First-principles data

Within vdW-DF2, PbCuAsS3 in Pmn21 is found to have an energy of formation of -0.39 eV per atom.